Simulation summary

Within r2SCAN+U, O6TcTi2 (space group No. 113) is found to have a formation energy per atom of -2.78 eV atom⁻¹.